First-principles data

With DFT-r2SCAN, we obtain for BaAl in Pm-3m an average volume per atom of 36.1 Å^3/atom.